Simulation summary

amorphous InGaZnO4 (cooled at 3 K/ps), O atom (bonded to 1 In, 1 Ga and 1 Zn; 2.61 Å from the defect) at interstitial H (charge -1; as a hydroxyl; nearest metals Zn at 2.2 Å, In at 2.6 Å, Ga at 2.6 Å, In at 2.7 Å and In at 2.8 Å)
functional: DFT (r2SCAN)
remark: such values missed their lab check; a learned potential made the glass; metals trap two of the electrons, and in HSE06 such forms are almost never as stable as charge +1; includes a lasting rearrangement of the glass
quadrupole coupling C_Q of ¹⁷O: 4.82 MHz
field-gradient asymmetry η: 0.26

amorphous InGaZnO_x (In/Ga/Zn molar ratio 1/2/1), O atom (bonded to 1 In, 2 Ga and 1 Zn; 3.61 Å from the defect) at interstitial H (charge +1; as a hydroxyl; nearest metals Ga at 2.3 Å, Zn at 2.4 Å, Ga at 2.5 Å, Zn at 2.7 Å and Ga at 2.9 Å)
functional: DFT (r2SCAN)
remark: such values missed their lab check; a learned potential made the glass
quadrupole coupling C_Q of ¹⁷O: -2.56 MHz
field-gradient asymmetry η: 0.47

a-In-Ga-O (cation ratio In:Ga = 3:1), O atom (bonded to 4 In; 3.91 Å from the defect) at interstitial H (charge -1; as a hydroxyl; nearest metals Ga at 2.5 Å, Ga at 2.5 Å, In at 2.5 Å, In at 2.6 Å and In at 2.7 Å)
functional: LAK on r²SCAN geometries
remark: such values missed their lab check; a learned potential made the glass; metals trap two of the electrons, and in HSE06 such forms are almost never as stable as charge +1
quadrupole coupling C_Q of ¹⁷O: -1.65 MHz

amorphous InGaZnO_x (In/Ga/Zn molar ratio 5/1/3), O atom (bonded to 4 In; 3.21 Å from the defect) at an O vacancy (charge +2; the missing O was bonded to 2 In and 1 Zn; nearest metals Zn at 2.0 Å, In at 2.4 Å, In at 2.5 Å, In at 3.4 Å and In at 3.5 Å)
functional: DFT (r2SCAN)
remark: such values missed their lab check; a learned potential made the glass
quadrupole coupling C_Q of ¹⁷O: -2.67 MHz
field-gradient asymmetry η: 0.40

amorphous In-Ga-Zn oxide (In:Ga:Zn = 10:1:1), O atom (bonded to 4 In; 3.53 Å from the defect) at an O vacancy holding two H (charge +2; as one H on metal and a hydroxyl; the missing O was bonded to 2 In, 1 Ga and 1 Zn; nearest metals In at 2.1 Å, Zn at 2.2 Å, In at 2.2 Å, Ga at 2.4 Å and Ga at 3.7 Å)
functional: HSE06 on r²SCAN geometries
remark: such values missed their lab check; a learned potential made the glass
quadrupole coupling C_Q of ¹⁷O: 3.08 MHz

amorphous In-Ga-Zn oxide (In:Ga:Zn = 1:3:2), O atom (bonded to 2 Ga and 2 Zn; 2.75 Å from the defect) at an O vacancy (charge +2; the missing O was bonded to 1 In and 2 Ga; nearest metals Ga at 2.3 Å, In at 2.3 Å, Ga at 2.8 Å, Ga at 3.2 Å and Ga at 3.2 Å)
functional: HSE06 on r²SCAN geometries
remark: such values missed their lab check; a learned potential made the glass
quadrupole coupling C_Q of ¹⁷O: -2.60 MHz

amorphous InGaZnO_x (In/Ga/Zn molar ratio 2/2/1), O atom (bonded to 3 Ga; 3.20 Å from the defect) at interstitial H (charge +1; as a hydroxyl; nearest metals Zn at 2.3 Å, Zn at 2.5 Å, In at 2.7 Å, Ga at 2.9 Å and Ga at 3.0 Å)
functional: LAK on r²SCAN geometries
remark: such values missed their lab check; a learned potential made the glass; includes a lasting rearrangement of the glass
quadrupole coupling C_Q of ¹⁷O: 4.76 MHz

a-In-Zn-O (cation ratio In:Zn = 1:1), O atom (bonded to 2 In and 2 Zn; 3.63 Å from the defect) at an O vacancy (charge 0; the missing O was bonded to 1 In and 3 Zn; nearest metals Zn at 1.4 Å, Zn at 1.8 Å, Zn at 1.9 Å, In at 2.3 Å and Zn at 3.0 Å)
functional: LAK on r²SCAN geometries
remark: such values missed their lab check; a learned potential made the glass
quadrupole coupling C_Q of ¹⁷O: 2.17 MHz

amorphous InGaZnO_x (In/Ga/Zn molar ratio 3/1/2), O atom (bonded to 2 In and 2 Zn; 3.52 Å from the defect) at interstitial H (charge -1; as H on metal; nearest metals In at 1.8 Å, In at 2.0 Å, In at 2.8 Å, In at 3.0 Å and In at 3.4 Å)
functional: LAK on r²SCAN geometries
remark: such values missed their lab check; a learned potential made the glass; usually not the lowest form at this charge; includes a lasting rearrangement of the glass
quadrupole coupling C_Q of ¹⁷O: -1.53 MHz

a-In-Zn-O (cation ratio In:Zn = 5:1), O atom (bonded to 1 In and 3 Zn at 1.98 to 2.22 Å), quenched, defect-free, sample ID 2
functional: HSE06 on r²SCAN geometries
remark: such values missed their lab check; a learned potential made the glass
quadrupole coupling C_Q of ¹⁷O: -3.12 MHz

a-In-Zn-O (cation ratio In:Zn = 2:1), O atom (bonded to 2 In and 1 Zn at 1.98 to 2.19 Å), quenched, defect-free, sample ID 2
functional: LAK on r²SCAN geometries
remark: such values missed their lab check; a learned potential made the glass; the sign means little, as η is near 1
quadrupole coupling C_Q of ¹⁷O: -2.50 MHz

amorphous In-Ga-Zn oxide (In:Ga:Zn = 2:1:1), O atom (bonded to 3 In and 1 Ga; 2.45 Å from the defect) at interstitial H (charge +1; as a hydroxyl; nearest metals Zn at 2.5 Å, Ga at 2.5 Å, In at 2.6 Å, Ga at 2.7 Å and In at 2.8 Å)
functional: LAK on r²SCAN geometries
remark: such values missed their lab check; a learned potential made the glass
quadrupole coupling C_Q of ¹⁷O: -2.47 MHz